{"formula": "initially bare amorphous Al2O3, after replacing 2.7 O per nm² by 2 Cl each", "case": "reaction O(surface) + 2 HCl(g) → 2 Cl(surface) + H2O(g), 1.11 nm² cell", "xc": "r2SCAN+rVV10", "remark": "not checked against measurements; a rebuilt layer, which a real surface needn't reach; one patch of a glass that a learned potential made", "mean reaction energy (from zero up to this coverage) [eV]": -1.55, "mean reaction energy (from 0.9 per nm² up to this coverage) [eV]": -1.21}
{"formula": "IGZO (ZnInGaO₄)", "sg": "No. 160", "case": "N-for-O substitution (N_O), ordered model, (3 Ga + 1 Zn)-coordinated O site, neutral, 1 unpaired electron, 1e20 defects/cm³, averaged over directions", "xc": "HSE06 (partly with r2SCAN force constants) + T-matrix and Boltzmann transport", "remark": "the same calculation in r2SCAN missed its lab check; leaves out scattering by the defect's spin or reorientation; the real, disordered material conducts heat much less well", "lattice thermal conductivity at 300 K (free paths limited by boundaries to 20 nm) [W/(m K)]": 5.81, "lattice thermal conductivity at 300 K (free paths limited by boundaries to 100 nm) [W/(m K)]": 10.5, "lattice thermal conductivity at 300 K (free paths limited by boundaries to 1000 nm) [W/(m K)]": 17.9}
{"formula": "Si(100)-(2×1) with one Cl on each dimer atom and adsorbed NH₂", "case": "coverage 0.85 per nm², reacted: its N on 2 Si, inserted into a surface bond, and in the surface 1 Si-Si bond opened", "xc": "r2SCAN+rVV10", "remark": "not checked against measurements; electrons probably enter the slab's conduction band, so it's sensitive to the cell and method; other products may be lower", "reactive adsorption energy from the gas (negative if exothermic) [eV]": -2.51}
{"formula": "a-SiBCN containing 8 at.% H (Si₂₈B₂₄N₅₄C₈H₁₀ cell)", "case": "reaction B-N + H2 → B-H + H-N of one molecule with one B-N bond, mean over 3 typical bonds", "xc": "rev-vdW-DF2 on r2SCAN+rVV10 geometries", "remark": "barely checked against measurements; the glass is a bond-switching model; this glass's gap and easiest reactions may be those of defects; probably about 0.2 eV too low, to judge by coupled cluster on molecules; at some sites the attacked bond doesn't fully break", "transition-state energy (relative to the free gas and the empty glass) [eV]": 1.83, "activation barrier (from the molecule's lowest state beside the bond) [eV]": 2.00}
{"formula": "detachment of CO from surface-bound Ru(CO), with both CO and Ru staying adsorbed, on Ru(10-15)", "xc": "harmonic transition-state theory on rev-vdW-DF2", "remark": "this method missed its lab check on barriers; an earlier saddle may be higher", "log10 of the forward rate constant in s⁻¹ (200 °C)": 10.5, "log10 of the forward rate constant in s⁻¹ (300 °C)": 10.8, "log10 of the forward rate constant in s⁻¹ (400 °C)": 11.1, "log10 of the backward rate constant in s⁻¹ (300 °C, per site at unit coverages)": 10.9}
{"formula": "amorphous HfO2 with 6.7 OH per nm²", "case": "bis(cyclopentadienyl)dimethylhafnium adsorbed on a full inhibitor layer of trimethoxy(propyl)silane (bound by Si(nPr)(OMe)3 + H* → SiC5H13O2* + CH4O; 2.5 per nm²), less one molecule per cell,, 1.19 nm² cell", "xc": "transition-state theory on rev-vdW-DF2//r2SCAN+rVV10", "remark": "not checked against measurements; one patch of a glass that a learned potential made; with estimated vibrations", "Arrhenius activation energy of molecular desorption (250 °C) [eV]": 0.80, "log10 of the rate constant of molecular desorption in s⁻¹ (150 °C)": 8.2, "log10 of the rate constant of molecular desorption in s⁻¹ (250 °C)": 10.1, "log10 of the rate constant of molecular desorption in s⁻¹ (350 °C)": 11.3}
{"formula": "gas-phase dissociative electron attachment e⁻ + TaO(OMe)3 → Ta(OMe)3 + O⁻", "xc": "ωB97M-V//ωB97X-D3(BJ)", "remark": "not checked against measurements", "thermochemical threshold energy at 0 K [eV]": 6.29}
{"formula": "conversion of surface-bound Al(CH₃)₃Cl and MoCl₃ into surface-bound Al(CH₃)₂Cl and Mo(CH₃)Cl₃ on Mo(111)", "xc": "optB88-vdW//rev-vdW-DF2", "remark": "the same calculation in rev-vdW-DF2 missed its lab check; the barrier may be far too high, as the path may not begin at the reactant's lowest pose; only an estimate, as no saddle converged", "activation barrier from the separately adsorbed reactants [eV]": 2.25}